1. Fm-3m Fe3Si(110) on Pnma Sb2S3(100): r2SCAN+rVV10 d_min (film–substrate) 2.20 Å, interface dipole potential 0.29 eV
2. K (111)/hexagonal ZnS (0001)A [4H polytype] stack: r2SCAN+rVV10 d_min (film–substrate) 3.01 Å, interface dipole potential -2.87 eV
3. ZrRu (111)/BaSi₂O₅ (100) stack: r2SCAN+rVV10 d_min (film–substrate) 2.23 Å, interface dipole potential 2.75 eV
4. ZnO (101̄0)/SiO₂ (001) [P4₁2₁2] stack: r2SCAN+rVV10 d_min (film–substrate) 1.64 Å, interface dipole potential -3.95 eV
5. Ni₂In₃ (0001)/Sb₂S₃ (100) stack: r2SCAN+rVV10 d_min (film–substrate) 2.26 Å, interface dipole potential -0.25 eV
6. ZrB₂ (101̄1)/Gd₂O₃ (110) stack: r2SCAN+rVV10 d_min (film–substrate) 1.48 Å, interface dipole potential 2.65 eV
7. hexagonal NbN (101̄0)/InSb (100) stack: r2SCAN+rVV10 d_min (film–substrate) 2.25 Å, interface dipole potential 1.63 eV
8. SrAg₅ (0001)/trigonal La₂O₃ (0001) stack: r2SCAN+rVV10 d_min (film–substrate) 2.44 Å, interface dipole potential 0.79 eV